First-principles data

LDA gives GeSi$_4$C (Imm2) a lattice parameter along the a axis of 3.562 Å, a b of 3.627 Å and a unit cell dimension c of 15.46 Å.